Computed values

1. HgMg3S2Se2 [P3m1]: PBEsol mh* (harmonic average over directions) 0.365 m₀, VRH shear modulus G 15.72 GPa, Hill-averaged Young's modulus 42.91 GPa, elastic stiffness constant C11 77.08 GPa, elastic stiffness constant C12 46.40 GPa
2. SSe2Zn3 [#164], at 3 gigapascals: r²SCAN density of electronic states g(E) within roughly 0.2 eV on either side of the Fermi level 0.139 states/eV per atom